Formula & Space group & System & expt. & Method & Remark & Result \\
\hline
cubic Zr$_3$MgN$_4$ & Pm-3m, No. 221 & face: (4 1 0) & - & r2SCAN & - & mean specific surface energy of the Wulff polyhedron 1.51 J/m^2; percentage of total facet area from the dominant form in the equilibrium morphology 100 %; particle flatness (Wulff model) 1; equilibrium crystal shape (ECS) elongation 1; sphericity of the equilibrium crystal shape 0.81; formation energy of a 5-nanometer particle -1.649 eV atom⁻¹ \\
orthorhombic BaCl2 & Pnma & - & - & r²SCAN+rVV10 & - & mean specific surface energy of the Wulff polyhedron 0.43 J/m^2; percentage of total facet area from the dominant form in the equilibrium morphology 22 %; particle flatness (Wulff model) 1.08; equilibrium crystal shape (ECS) elongation 1.03; sphericity of the equilibrium crystal shape 0.96; formation energy of a 5-nanometer particle -2.932 eV atom⁻¹ \\
LaC3O & P-3m1 & - & - & r²SCAN+rVV10 & - & mean specific surface energy of the Wulff polyhedron 1.26 J/m^2; particle flatness (Wulff model) 2.12; equilibrium crystal shape (ECS) elongation 1; sphericity of the equilibrium crystal shape 0.85; formation energy of a 5-nanometer particle -1.171 eV atom⁻¹ \\
Ba3In2Sn2Br2 & P63/mmc & - & - & r²SCAN+rVV10 & - & mean specific surface energy of the Wulff polyhedron 0.34 J/m^2; percentage of total facet area from the dominant form in the equilibrium morphology 59 %; particle flatness (Wulff model) 3.26; equilibrium crystal shape (ECS) elongation 1; sphericity of the equilibrium crystal shape 0.74; formation energy of a 5-nanometer particle -1.168 eV atom⁻¹ \\
wurtzite ZnTe & P6$_3$mc, No. 186 & - & ZnTe (F-43m): surface energy 0.56 J/m² ((110) face, fracture energy, fracture experiments) & r²SCAN+rVV10 & - & mean specific surface energy of the Wulff polyhedron 0.47 J/m^2; particle flatness (Wulff model) 1 \\
monoclinic Hf$_4$Sc$_{10}$CsS$_{24}$ & P2/m, No. 10 & - & - & r²SCAN+rVV10 & - & mean specific surface energy of the Wulff polyhedron 0.25 J/m^2; percentage of total facet area from the dominant form in the equilibrium morphology 73 %; particle flatness (Wulff model) 5.01; equilibrium crystal shape (ECS) elongation 1.03; sphericity of the equilibrium crystal shape 0.59; formation energy of a 5-nanometer particle -1.929 eV atom⁻¹ \\
ZrAs2 & P4/nmm & - & - & r2SCAN & - & mean specific surface energy of the Wulff polyhedron 0.92 J/m^2; percentage of total facet area from the dominant form in the equilibrium morphology 44 %; particle flatness (Wulff model) 1.11; equilibrium crystal shape (ECS) elongation 1; sphericity of the equilibrium crystal shape 0.93; formation energy of a 5-nanometer particle -0.792 eV atom⁻¹ \\
monoclinic Hf$_3$N$_4$ & C2/m, No. 12 & - & - & r²SCAN+rVV10 & - & mean specific surface energy of the Wulff polyhedron 1.64 J/m^2; percentage of total facet area from the dominant form in the equilibrium morphology 48 %; particle flatness (Wulff model) 1.12; equilibrium crystal shape (ECS) elongation 1.12; sphericity of the equilibrium crystal shape 0.85; formation energy of a 5-nanometer particle -1.747 eV atom⁻¹ \\
orthorhombic NiSrO$_3$ & Pnma, No. 62 & - & - & r2SCAN & - & mean specific surface energy of the Wulff polyhedron 0.95 J/m^2; percentage of total facet area from the dominant form in the equilibrium morphology 50 %; particle flatness (Wulff model) 1.08; equilibrium crystal shape (ECS) elongation 2.47; sphericity of the equilibrium crystal shape 0.83; formation energy of a 5-nanometer particle -1.849 eV atom⁻¹ \\
A15 Nb & - & - & Nb (Im-3m): mean surface energy 2.1 J/m² (high temperature, printed temperature unit doubtful) & r2SCAN & - & mean specific surface energy of the Wulff polyhedron 2.18 J/m^2; particle flatness (Wulff model) 1; equilibrium crystal shape (ECS) elongation 1; sphericity of the equilibrium crystal shape 0.98; formation energy of a 5-nanometer particle 0.411 eV atom⁻¹ \\
PrRuSi & P4/nmm & face: (0 0 1) & - & PBEsol & - & mean specific surface energy of the Wulff polyhedron 1.10 J/m^2; percentage of total facet area from the dominant form in the equilibrium morphology 52 %; particle flatness (Wulff model) 2.62; equilibrium crystal shape (ECS) elongation 1; sphericity of the equilibrium crystal shape 0.79; formation energy of a 5-nanometer particle -0.558 eV atom⁻¹ \\
dolomite-type SrSn(BO3)2 & R-3 & - & - & r2SCAN & - & mean specific surface energy of the Wulff polyhedron 0.88 J/m^2; percentage of total facet area from the dominant form in the equilibrium morphology 44 %; particle flatness (Wulff model) 1.06; equilibrium crystal shape (ECS) elongation 1; sphericity of the equilibrium crystal shape 0.91; formation energy of a 5-nanometer particle -2.538 eV atom⁻¹ \\
hexagonal Zn$_{10}$Sc$_4$Sr$_3$ & P-6m2, No. 187 & - & - & r²SCAN+rVV10 & - & mean specific surface energy of the Wulff polyhedron 0.76 J/m^2; percentage of total facet area from the dominant form in the equilibrium morphology 58 %; particle flatness (Wulff model) 2.79; equilibrium crystal shape (ECS) elongation 1; sphericity of the equilibrium crystal shape 0.77; formation energy of a 5-nanometer particle -0.173 eV atom⁻¹ \\
tetragonal BeCaSi$_2$S$_6$ & I4/mcm, No. 140 & - & - & r²SCAN+rVV10 & - & mean specific surface energy of the Wulff polyhedron 0.40 J/m^2; percentage of total facet area from the dominant form in the equilibrium morphology 68 %; particle flatness (Wulff model) 1; equilibrium crystal shape (ECS) elongation 2.81; sphericity of the equilibrium crystal shape 0.78; formation energy of a 5-nanometer particle -1.102 eV atom⁻¹ \\
Ti2InN & P63/mmc & - & - & r2SCAN & - & mean specific surface energy of the Wulff polyhedron 1.64 J/m^2; percentage of total facet area from the dominant form in the equilibrium morphology 43 %; particle flatness (Wulff model) 1; equilibrium crystal shape (ECS) elongation 1.26; sphericity of the equilibrium crystal shape 0.92; formation energy of a 5-nanometer particle -1.020 eV atom⁻¹ \\
orthorhombic CsAsS$_3$ & Immm, No. 71 & - & - & r²SCAN+rVV10 & - & mean specific surface energy of the Wulff polyhedron 0.16 J/m^2; percentage of total facet area from the dominant form in the equilibrium morphology 49 %; particle flatness (Wulff model) 1.29; equilibrium crystal shape (ECS) elongation 1.15; sphericity of the equilibrium crystal shape 0.84; formation energy of a 5-nanometer particle -0.581 eV atom⁻¹ \\
CsHf12Ga3C6Bi6 & P-62m & - & - & r²SCAN+rVV10 & - & mean specific surface energy of the Wulff polyhedron 0.63 J/m^2; percentage of total facet area from the dominant form in the equilibrium morphology 69 %; particle flatness (Wulff model) 4.08; equilibrium crystal shape (ECS) elongation 1; sphericity of the equilibrium crystal shape 0.65; formation energy of a 5-nanometer particle -0.598 eV atom⁻¹ \\
TlTaF6 & R-3 & - & - & r2SCAN & - & mean specific surface energy of the Wulff polyhedron 0.12 J/m^2; percentage of total facet area from the dominant form in the equilibrium morphology 55 %; particle flatness (Wulff model) 1; equilibrium crystal shape (ECS) elongation 1.05; sphericity of the equilibrium crystal shape 0.90; formation energy of a 5-nanometer particle -3.193 eV atom⁻¹ \\
orthorhombic Ti$_2$K$_2$O$_5$ & Pbam, No. 55 & - & - & r2SCAN & - & mean specific surface energy of the Wulff polyhedron 0.49 J/m^2; percentage of total facet area from the dominant form in the equilibrium morphology 52 %; particle flatness (Wulff model) 1.29; equilibrium crystal shape (ECS) elongation 1; sphericity of the equilibrium crystal shape 0.86; formation energy of a 5-nanometer particle -2.802 eV atom⁻¹ \\
Rb3Zr2I7 & C2/c & - & - & r²SCAN+rVV10 & - & mean specific surface energy of the Wulff polyhedron 0.18 J/m^2; percentage of total facet area from the dominant form in the equilibrium morphology 52 %; particle flatness (Wulff model) 2.47; equilibrium crystal shape (ECS) elongation 1.05; sphericity of the equilibrium crystal shape 0.78; formation energy of a 5-nanometer particle -1.274 eV atom⁻¹ \\
hexagonal MnCsSe$_2$ & P6$_2$22, No. 180 & - & - & r²SCAN+rVV10 & - & mean specific surface energy of the Wulff polyhedron 0.29 J/m^2; percentage of total facet area from the dominant form in the equilibrium morphology 71 %; particle flatness (Wulff model) 1; equilibrium crystal shape (ECS) elongation 2.73; sphericity of the equilibrium crystal shape 0.83; formation energy of a 5-nanometer particle -0.967 eV atom⁻¹ \\
PrRh4Hg2B2 & P6/mmm & - & - & r2SCAN & - & mean specific surface energy of the Wulff polyhedron 0.91 J/m^2; percentage of total facet area from the dominant form in the equilibrium morphology 54 %; particle flatness (Wulff model) 2.4; equilibrium crystal shape (ECS) elongation 1; sphericity of the equilibrium crystal shape 0.79; formation energy of a 5-nanometer particle -0.401 eV atom⁻¹ \\
cubic Pd$_6$La$_2$Ge & Fm-3m, No. 225 & - & - & r2SCAN & - & mean specific surface energy of the Wulff polyhedron 1.20 J/m^2; percentage of total facet area from the dominant form in the equilibrium morphology 52 %; particle flatness (Wulff model) 1; equilibrium crystal shape (ECS) elongation 1; sphericity of the equilibrium crystal shape 0.96; formation energy of a 5-nanometer particle -0.647 eV atom⁻¹ \\
cubic Pt$_3$Li & Pm-3m, No. 221 & - & - & r2SCAN & - & mean specific surface energy of the Wulff polyhedron 1.70 J/m^2; percentage of total facet area from the dominant form in the equilibrium morphology 52 %; particle flatness (Wulff model) 1; equilibrium crystal shape (ECS) elongation 1; sphericity of the equilibrium crystal shape 0.94; formation energy of a 5-nanometer particle -0.261 eV atom⁻¹ \\
rhombohedral Al$_8$Pt$_4$LiNa & R-3m, No. 166 & - & - & r2SCAN & - & mean specific surface energy of the Wulff polyhedron 0.27 J/m^2; percentage of total facet area from the dominant form in the equilibrium morphology 85 %; particle flatness (Wulff model) 10.43; equilibrium crystal shape (ECS) elongation 1; sphericity of the equilibrium crystal shape 0.43 \\
trigonal Rh$_2$BiTe$_3$ & P-3m1, No. 164 & - & - & r²SCAN+D4 & - & mean specific surface energy of the Wulff polyhedron 0.59 J/m^2; percentage of total facet area from the dominant form in the equilibrium morphology 50 %; particle flatness (Wulff model) 2.44; equilibrium crystal shape (ECS) elongation 1; sphericity of the equilibrium crystal shape 0.81; formation energy of a 5-nanometer particle -0.260 eV atom⁻¹ \\
orthorhombic RuSrO$_3$ & - & - & - & r2SCAN & - & mean specific surface energy of the Wulff polyhedron 1.09 J/m^2; equilibrium crystal shape (ECS) elongation 1.06; formation energy of a 5-nanometer particle -1.911 eV atom⁻¹ \\
hexagonal Zr$_3$Ti$_3$BBi$_2$ & P-62m, No. 189 & - & - & r2SCAN & - & mean specific surface energy of the Wulff polyhedron 1.45 J/m^2; percentage of total facet area from the dominant form in the equilibrium morphology 50 %; particle flatness (Wulff model) 1; equilibrium crystal shape (ECS) elongation 1.15; sphericity of the equilibrium crystal shape 0.94; formation energy of a 5-nanometer particle -0.257 eV atom⁻¹ \\
tetragonal Bi$_2$Pd$_5$Y & I4/mmm, No. 139 & face: (0 0 1) & - & r2SCAN & - & mean specific surface energy of the Wulff polyhedron 0.35 J/m^2; percentage of total facet area from the dominant form in the equilibrium morphology 78 %; particle flatness (Wulff model) 6.89; equilibrium crystal shape (ECS) elongation 1; sphericity of the equilibrium crystal shape 0.54; formation energy of a 5-nanometer particle -0.432 eV atom⁻¹ \\
Zr7Sn2C6 & P-3m1 & - & - & r2SCAN & - & mean specific surface energy of the Wulff polyhedron 1.18 J/m^2; percentage of total facet area from the dominant form in the equilibrium morphology 56 %; particle flatness (Wulff model) 2.64; equilibrium crystal shape (ECS) elongation 1; sphericity of the equilibrium crystal shape 0.74; formation energy of a 5-nanometer particle -0.694 eV atom⁻¹ \\
rhombohedral Ta$_7$Se$_4$S$_9$ & R3, No. 146 & - & - & r²SCAN+rVV10 & with most of the surface rearranged & mean specific surface energy of the Wulff polyhedron 0.75 J/m^2; percentage of total facet area from the dominant form in the equilibrium morphology 38 %; particle flatness (Wulff model) 2.53; equilibrium crystal shape (ECS) elongation 1; formation energy of a 5-nanometer particle -1.021 eV atom⁻¹ \\
hexagonal CrB$_2$ & P6$_3$/mmc, No. 194 & - & - & r2SCAN & with most of the surface rearranged & mean specific surface energy of the Wulff polyhedron 2.66 J/m^2; particle flatness (Wulff model) 1; equilibrium crystal shape (ECS) elongation 1.2; sphericity of the equilibrium crystal shape 0.94; formation energy of a 5-nanometer particle -0.176 eV atom⁻¹ \\